First-principles data

Formula	Symmetry	Case	Theory	Remark	Result
substitutional Ti on the Si site at the Si-terminated CoSi₂(111)/N-terminated WC-type TaN(0001) coincidence interface	-	one solute atom per 0.86 nm², matched at 7:12 surface cells, rotated by 10.9°, TaN strained by -2.2% and -2.2%	RPBE	the same calculation in r2SCAN missed its lab check; an idealized interface, with no sites tried inside the TaN; a lower structure may exist; the clean interface may be only metastable; the conductor would break within itself first; the fracture surfaces are metastable	solute-induced change in the work of separation per solute atom in the Rice-Wang model, solute on the CoSi₂ side after fracture (negative = embrittling) 1.80 eV
monoclinic arsenic tritelluride	-	Niᵢ defect, with the pure elements as reservoirs	rev-vdW-DF2 with HSE06 band edges	a lower state may be missing; not checked against measurements	formation energy ΔEf with the Fermi level at the center of the bandgap 0.13 eV; lowest-formation-energy charge state at midgap 0.00 e
h-boron nitride	P6₃/mmc, hexagonal	Mg_B–B_N complex, at the measured lattice, charge 0, spin 1/2, about C1 symmetry, nucleus: N with 3 B at 1.45 Å, 3.09 Å from the atom with the most spin	DFT-HSE06	-	smallest-magnitude principal value of the ¹⁴N hyperfine tensor 2.69 MHz; intermediate-magnitude principal value of the ¹⁴N hyperfine tensor 2.76 MHz; largest-magnitude principal component of the nitrogen-14 hyperfine interaction 6.07 MHz; core contribution to A_iso(¹⁴N) -0.95 MHz
monoclinic HfO2	P21/c	Se on O's site, charge +3, spin 1/2, on the O site with 3 Hf at a mean 2.08 Å, about C1 symmetry, nucleus: O with 3 Hf at 2.07 to 2.16 Å, 2.53 Å from the atom with the most spin	DD-PBE0 on HSE06 geometries	this charge is never the stable one	¹⁷O isotropic hyperfine coupling constant -35.5 MHz; anisotropic ¹⁷O hyperfine coupling constant b (A∥ = a + 2b) -18.2 MHz; ¹⁷O quadrupole coupling constant 1.62 MHz; Voronoi spin population of the atom 0.114 electrons
one Ti atom adsorbed on the Ru(0001) slab with an applied equibiaxial tensile strain of 3%	-	-	r2SCAN+rVV10	not checked against measurements	lowest-barrier direction's hop activation energy 0.397 eV
third transition state in the aqueous cleavage of the Si-O bond of Si(OSiH3)2(CH3)-OSiH3 (a cluster model of a low-k organosilicate) by HF with H3O⁺	-	3 further explicit waters, etchant at 1 mol/L, its parts already together, associative path; at this point: Si-O breaks	ωB97M-V/SMD//B3LYP-D4	-	Wiberg bond index of the Si–O bond to the leaving group 0.23; IAO charge on the central Si atom 1.81 e; IAO-derived partial atomic charge on the O being displaced -0.86 e
amorphous 1:1:2 indium-gallium-zinc oxide	-	Zn atom (bonded to 4 O; 2.98 Å from the defect) at an O vacancy holding two H (charge +2; as one H on metal and a hydroxyl; the missing O was bonded to 1 In, 1 Ga and 2 Zn; nearest metals Zn at 2.0 Å, Zn at 2.0 Å, In at 2.2 Å, Ga at 2.4 Å and Zn at 3.4 Å)	LAK on r2SCAN geometries	such values missed their lab check; a learned potential made the glass	C_Q(⁶⁷Zn) -18.0 MHz
platinum dialuminide	Fm3̄m, cubic	K_Al defect, rich limits set by the pure elements or spontaneous vacancies, ignoring other compounds	RPBE on r2SCAN geometries	not checked against measurements	K impurity formation energy in the Pt-rich limit, referenced to bulk K 2.47 eV; K impurity formation energy in the Al-rich limit, referenced to bulk K 3.79 eV
SiO₂ α-quartz (0001) surface with 9.7 geminal SiOH per square nanometre after addition of 2.8 HCl per square nanometre	-	one impact of a neutral 50 eV Ar atom, incident along the normal, on a line that passes 1.88 Å from Cl 2.1 Å above the top and 0.48 Å from H 0.6 Å above the top, slab at 0 K, at the moment of the greatest force on the projectile	r2SCAN+rVV10 on r2SCAN geometries	not checked against measurements; one trajectory, not a mean	relative potential energy (reference: substrate at rest, projectile far from the surface) 14.72 eV
P at the coincidence interface of Cu(111) with two sheets of graphene	-	one solute atom per 0.66 nm², matched at 12:13 surface cells, rotated by 16.1°, graphene strained by -1.5% and -1.5%	rev-vdW-DF2	the same calculation in r2SCAN missed its lab check; an idealized interface, with no sites tried inside the graphene	Rice-Wang strengthening potency per solute atom for solute remaining on graphene after fracture (negative for an embrittler) 4.24 eV
tantalum disilicide	P6₂22, hexagonal	suspended (101̄0)-oriented film, 0.37 nm in thickness,, 5 atomic layers, both faces Si-terminated and cut 0.66 Å above the next Si layer, 300 K, current along [1-210]	RPBE on rescaled r2SCAN geometries	not checked against measurements	ballistic conductance per unit width at E − EF = -0.2 eV 3.19 G₀/nm; ballistic conductance per unit width at E − EF = -0.1 eV 3.08 G₀/nm; ballistic conductance per unit width at E − EF = +0.1 eV 2.85 G₀/nm; ballistic conductance per unit width at E − EF = +0.2 eV 2.61 G₀/nm
CH₃CH₂OH* → CH₃CHOH* + H* on acac-precovered Rh(111) (1.9 acac/nm²)	-	1.57 nm² cell, acac: acetylacetonate	harmonic transition-state theory on RPBE//rev-vdW-DF2	any barrier to entering the layer is left out	decadic logarithm of the reactive sticking coefficient at 300 °C in the absence of blocking by the layer -14.1
4H-silicon carbide	P6₃mc, hexagonal	P_C–F_C complex, 4H polytype, charge +1, spin 1/2, on the quasi-cubic site of C and the quasi-cubic site of C, about C1 symmetry, nucleus: C with 4 Si at 1.87 to 1.89 Å, 4.98 Å from the atom with the most spin	DFT-HSE06	-	smallest-magnitude principal value of the ¹³C hyperfine tensor 25.1 MHz; ¹³C hyperfine principal value A2 (intermediate in magnitude) 25.4 MHz; principal ¹³C hyperfine coupling constant of largest magnitude 32.2 MHz; core spin-polarisation contribution to the ¹³C Fermi contact term -1.93 MHz
tantalum aluminum carbide (Ta₂AlC)	P6₃/mmc, hexagonal	Zn_C defect	DFT-r2SCAN	-	local magnetic moment on Zn 0 Bohr magnetons; relaxation volume 13.6 Å³; nearest Zn–Ta separation 2.36 angstrom
alpha-aluminum oxide	-	Ir_Al defect, charge -3, spin 1/2, about C1 symmetry, nucleus: O with 3 Al at 1.80 to 1.87 Å and 1 Ir at 2.25 Å, 2.25 Å from the atom with the most spin	DFT-HSE06	this charge is never the stable one; the sign means little, as η is near 1	¹⁷O quadrupole coupling constant 1.27 MHz; EFG asymmetry parameter η 0.97
the gas-phase ligand exchange BBr3 + AlI3 → BBr2I + AlBrI2	-	-	CCSD(T)//ωB97X-D3(BJ)	not checked against measurements	H(products) − H(reactants) at 298 K 4.6 kJ/mol